{"formula": "lutetium bismuth sulfide (Lu5Bi3S12)", "sg": "C2", "xc": "G0W0 from r2SCAN", "one-shot GW band gap [eV]": 3.34}
{"formula": "Pr2O2(CN2)", "sg": "P-3m1", "xc": "DFT (r2SCAN)", "B_0 [GPa]": 113}
{"formula": "lithium cadmium aluminum telluride (LiCd2AlTe4)", "sg": "Pmn21", "xc": "r2SCAN+rVV10", "total magnetic moment per atom [μ_B/atom]": 0.00}
{"formula": "Rh2Ge3Te3(001)", "sg": "P-1", "xc": "r2SCAN+rVV10", "work function Φ [eV]": 4.56}
{"formula": "vanadium osmium boride (VOsB4)", "sg": "Pmma", "xc": "DFT (r2SCAN)", "E_f [eV atom⁻¹]": -0.42}
{"formula": "aluminum titanium nitride (AlTiN2)", "sg": "P4/mmm", "xc": "DFT (r2SCAN)", "surface energy γ of the lowest-energy face in its most stable termination at the nitrogen-rich limit [J/m^2]": 1.22, "WF of the most easily formed facet in its most stable termination at the nitrogen-rich chemical potential limit [eV]": 3.64}
{"formula": "magnesium tantalum oxide (MgTa10O26)", "sg": "Pc", "xc": "DFT (r2SCAN)", "shear modulus [GPa]": 98, "E-modulus [GPa]": 255}
{"formula": "Hg3TeS2", "sg": "Cc", "xc": "r2SCAN+rVV10", "cell volume per atom [Å^3/atom]": 28.4}